Computed values

formula & symmetry & system & method & remark & result \\
\hline
AuSi$_2$ & Pbca, No. 61 & [100], [001] shear strain component = +1.5% & SG4 & - & energy relative to the unstrained cell 0.581 meV/atom; shear stress 0.751 GPa \\
TaGeNi12Ga2 & I4/mmm & -4.5% biaxial strain in the (001) plane, other dimensions held & PET-MAD-S 1.6 (machine-learned potential) & - & energy relative to the unstrained cell 69.24 meV/atom; mean in-plane stress, positive in tension -24.66 GPa \\
cadmium metastannate (CdSnO$_3$) & R$\bar{3}$c, No. 167 & (0001) plane strained biaxially by +2% & r2SCAN & doubtful: two programs disagree under PBEsol & energy relative to the unstrained cell 10.80 meV/atom \\
NbCo2 & P63/mmc & +0.8% biaxial strain in the (0001) plane & PET-OMat-S (machine-learned potential) & - & energy relative to the unstrained cell 1.998 meV/atom; mean in-plane stress, positive in tension 3.078 GPa \\
Li$_2$ZnTi$_3$O$_8$ & P2$_1$3, No. 198 & (001) plane strained biaxially by +1.6%, remaining dimensions unchanged & r2SCAN & - & energy relative to the unstrained cell 4.620 meV/atom; mean in-plane stress, positive in tension 4.300 GPa \\
PbGeSi & P$\bar{3}$m1, No. 164 & (0001) plane strained biaxially by -2.4% & PBEsol & doubtful & energy relative to the unstrained cell -1.997 meV/atom \\
diiron boride (Fe$_2$B) & I4/mcm, No. 140 & (001) plane strained biaxially by -1.2% & SevenNet-0 (machine-learned potential) & - & energy relative to the unstrained cell 3.607 meV/atom; mean in-plane stress, positive in tension -5.462 GPa \\
W2Si3C5 & Imm2 & +3% uniaxial strain along [010], other dimensions held & MACE-MPA-0 (machine-learned potential) & - & energy relative to the unstrained cell 8.894 meV/atom; uniaxial stress, positive in tension 7.998 GPa \\
silver thiophosphate (Ag$_3$PS$_4$) & Pmn2$_1$, No. 31 & ε_[010] = -2.4%, uniaxial & PBEsol & - & energy relative to the unstrained cell 1.264 meV/atom; uniaxial stress, positive in tension -0.820 GPa \\
2H-copper aluminum oxide & P6$_3$/mmc, No. 194 & ε_[11$\bar{2}$0] = +0.8%, uniaxial & rigid-ion Morse (force field) & - & energy relative to the unstrained cell 0.466 meV/atom; uniaxial stress, positive in tension 1.907 GPa \\
TaV$_5$Rh$_2$ & P$\bar{4}$m2, No. 115 & (001) plane strained biaxially by -1% & PET-OMAD-S (machine-learned potential) & - & energy relative to the unstrained cell 3.739 meV/atom; mean in-plane stress, positive in tension -4.479 GPa \\
NiCo3Si8 & Cmmm & -2.4% biaxial strain in the (001) plane, other dimensions held & PET-OMAD-S (machine-learned potential) & - & energy relative to the unstrained cell 19.59 meV/atom; mean in-plane stress, positive in tension -10.66 GPa \\
CaGa$_4$O$_7$ & C2/c, No. 15 & ε_[100] = +1.6%, uniaxial & r2SCAN & - & energy relative to the unstrained cell 1.045 meV/atom; uniaxial stress, positive in tension 1.591 GPa \\
SrPb2SnTe4 & P4/mmm & +1.5% shear strain between [110] and [001] & PET-OMat-S (machine-learned potential) & - & energy relative to the unstrained cell 0.247 meV/atom; shear stress 0.150 GPa \\
SnPb$_2$Si$_{13}$ & P$\bar{4}$2m, No. 111 & (001) plane strained biaxially by -2.4% & PET-MAD-S 1.6 (machine-learned potential) & - & energy relative to the unstrained cell 10.10 meV/atom; mean in-plane stress, positive in tension -2.983 GPa \\
Sn$_3$Ge$_7$Si$_2$ & Cm, No. 8 & (010) plane strained biaxially by +2% & GFN1-xTB (tight binding) & - & energy relative to the unstrained cell 6.879 meV/atom; mean in-plane stress, positive in tension 1.946 GPa \\
Mn$_5$Fe$_2$Co$_3$ & P4/mmm, No. 123 & (100) plane strained biaxially by -2% & MEAM (force field) & - & energy relative to the unstrained cell 1.589 meV/atom; mean in-plane stress, positive in tension -0.740 GPa \\
BeCN2 & I-42d & +0.75% biaxial strain in the (001) plane & PET-MAD-S 1.6 (machine-learned potential) & - & energy relative to the unstrained cell 0.381 meV/atom; mean in-plane stress, positive in tension 0.839 GPa \\
In3B2As5 & Imm2 & +3% biaxial strain in the (100) plane & r2SCAN & - & energy relative to the unstrained cell 21.01 meV/atom; mean in-plane stress, positive in tension 5.026 GPa \\
La$_4$IrRh$_3$Au$_2$ & Cm, No. 8 & ε_[100] = +0.75%, uniaxial & SevenNet-0 (machine-learned potential) & - & energy relative to the unstrained cell 0.191 meV/atom; uniaxial stress, positive in tension 0.337 GPa \\
CsHgN$_3$O$_6$ & R3, No. 146 & (0001) plane strained biaxially by -3% & PBEsol & - & energy relative to the unstrained cell 4.007 meV/atom; mean in-plane stress, positive in tension -1.294 GPa \\
Sc$_2$Ga$_4$AlInO$_{12}$ & C2, No. 5 & ε_[100] = +2%, uniaxial & r2SCAN & - & energy relative to the unstrained cell 2.329 meV/atom; uniaxial stress, positive in tension 3.434 GPa \\
θ-Al$_2$Cu & - & ε_[100] = -1.5%, uniaxial & HSE06 & - & energy relative to the unstrained cell 1.661 meV/atom; uniaxial stress, positive in tension -2.369 GPa \\
tetragonal strontium tungstate & - & ε_[110] = -3%, uniaxial & PET-OMat-S (machine-learned potential) & - & energy relative to the unstrained cell 3.765 meV/atom; uniaxial stress, positive in tension -2.613 GPa \\
V$_2$TiSi$_2$C$_5$ & P3m1, No. 156 & (0001) plane strained biaxially by +1%, remaining dimensions unchanged & mBEEF & - & energy relative to the unstrained cell 3.385 meV/atom; mean in-plane stress, positive in tension 5.011 GPa \\
RbNa$_5$As$_2$ & Immm, No. 71 & (010) plane strained biaxially by +1% & PBEsol & - & energy relative to the unstrained cell 0.356 meV/atom; mean in-plane stress, positive in tension 0.327 GPa \\
Ru2Ni3Al3Si2 & Amm2 & +3% biaxial strain in the (001) plane & PET-MAD-S 1.6 (machine-learned potential) & - & energy relative to the unstrained cell 22.29 meV/atom; mean in-plane stress, positive in tension 9.283 GPa \\
eta-AuSn$_4$ & Ccce, No. 68 & [100], [010] shear strain component = +6.75% & PBEsol & doubtful & energy relative to the unstrained cell 1.524 meV/atom \\
HfAu5Zn4 & P4/mmm & +2% biaxial strain in the (001) plane & PBEsol & doubtful & energy relative to the unstrained cell 3.455 meV/atom \\
In$_7$Pb$_5$ & Pmm2, No. 25 & (001) plane strained biaxially by +2.25%, remaining dimensions unchanged & r2SCAN & doubtful & energy relative to the unstrained cell 7.902 meV/atom \\
NiPbH6 & R-3m & +1.2% biaxial strain in the (10-10) plane & r2SCAN & - & energy relative to the unstrained cell 0.540 meV/atom; mean in-plane stress, positive in tension 1.025 GPa \\
SrPd$_2$AsP$_3$ & Imm2, No. 44 & (010) plane strained biaxially by -1.6% & HSE06 & - & energy relative to the unstrained cell 6.958 meV/atom; mean in-plane stress, positive in tension -3.566 GPa \\